According to r²SCAN, zinc metastannate (No. 155) has a hole effective mass m_h* harmonically averaged over directions of 1.659 m_e, a Voigt–Reuss–Hill shear modulus of 61.09 GPa, a VRH Young's modulus of 164.6 GPa, an elastic tensor component C11 of 288.4 GPa and an elastic tensor component C12 of 159.4 GPa.
In experiments on HfO2 (phase not stated), the refractive index is 1.95 (infrared). At the MVS level, hafnium oxide (No. 205) shows a threshold energy for strong absorption (10 per micrometer) of 5.704 eV, an optical reflectivity at a wavelength of 589 nm of 13.48 %, a refractive index at a wavelength of 589 nm of 2.161, an imaginary refractive index (589 nm) of 0.000, a refractive index at a wavelength of 193 nm of 3.200 and an imaginary refractive index (193 nm) of 1.206.
At the r2SCAN+SOC level, AlMoVGe3 (No. 8) shows a formation enthalpy of -0.12 eV per atom.
At the GGA-PBEsol level, Rh3Te4 (C2/m) shows an atomic volume of 21.4 Å3/atom.